ωB97X-D3(BJ) run on gas-phase abstraction pathway from In(CH3)3 + F to In(CH2)(CH3)2 + HF finished: q_Hirshfeld(In) in product 1 = 0.58 e, distance between the newly bonded F and H atoms in the second product = 0.93 Å, Mayer bond order (MBO) of the newly formed F–H bond in the second product = 0.97, Hirshfeld charge on F in the second product = -0.22 e